r2SCAN predicts that InGa6N4Sb3 in Cm has a volume per atom of 18.3 A^3/atom.

HSE06 gives W substituting for Mo in Nb7Mo in I4/mmm (1 in 4) a substitution energy E_sub of 0.17 eV.

PBEsol predicts that Ta2CSeTe in P3m1 has a mean density of states in a window of roughly ±0.2 eV centred on E_F of 0.196 states/eV per atom.

PBEsol predicts that Ba2Au6Tl3In3 in Pm has a B_0 of 65 GPa.

PET-OMAD-S (machine-learned potential) predicts that the (001) surface of Te in Pm-3m (6.5 Å film) has an E_surf of 0.23 J/m^2.

rev-vdW-DF2 predicts that WMo2STe5 in Cm has an E_form of -0.31 eV atom⁻¹.

r2SCAN+SOC gives Y3Au4Ga2 in C2/m a mean density of states in a window of roughly ±0.2 eV centred on E_F of 0.482 states/eV per atom.

PBEsol predicts that a Bi substitutional on Ge (Bi_Ge) (site 3 of 6) in Ge6Si3C in Cm (site fraction 1/18) (remark: doubtful: it relaxed to a cell whose proportions differ from the given one's by over 8%) has a mean density of states in a window of roughly ±0.4 eV centred on E_F of 0.189 states/eV per atom.

LDA gives Hf6MnAs2 in P-62m (remark: doubtful: it includes the strain energy of another functional's geometry) an E_form of -0.65 eV atom⁻¹.

BLYP predicts that Co8Al in I4/mmm has a mean density of states in a window of roughly ±0.2 eV centred on E_F of 1.039 states/eV per atom, a degree of spin polarisation around E_F of -62.28 % and a maximum local spin moment of 1.466 Bohr magnetons.

PBEsol gives KMg4Bi3 in R-3m a volume per atom of 31.7 A^3/atom.

r2SCAN gives an Au substitutional on Ag (Au_Ag) in AgTaCl6 in R-3 (site fraction 1/4) a substitution energy E_sub of 1.48 eV.

HISS gives the (001) Bi2SO6 surface in C2/c (15.6 Å thick layer) a computed band gap of 5.06 eV.

HSE06 predicts that Zr2O in P4_2/mnm (remark: doubtful: it includes the strain energy of another functional's geometry) has an E_form of -1.85 eV atom⁻¹.

r2SCAN gives Cd2BiSbAs2O10 in P1 an avg. distance from Sb to its 5 NNs of 2.194 Å.

PBEsol gives the (100) RuCo2Ni3Al6 surface in P2/m (6.0 Å thick layer) a mean density of states in a window of roughly ±0.2 eV centred on E_F of 0.707 states/eV per atom and a maximum local spin moment of 0.000 Bohr magnetons.